Simulation summary

crystal; system; theory; remark; net charge on the attacked S by Bader partitioning [e]; Bader charge q(S) of the leaving atom [e]; AIM charge on the fluorine atom from the reactant molecule [e]; QTAIM charge of the transferred H atom [e]
a-GeS2; reaction S-S + HF → S-F + H-S of one molecule with one S-S bond, at one 2.06 Å bond picked for a low transition state, with the attacked S bonded to 2 S, and the leaving S to 1 S and 1 Ge at an angle of 96° to the bond, at the transition state; r2SCAN+rVV10; "a learned potential made the glass; other bonds change too"; 0.29; -0.17; -0.68; 0.05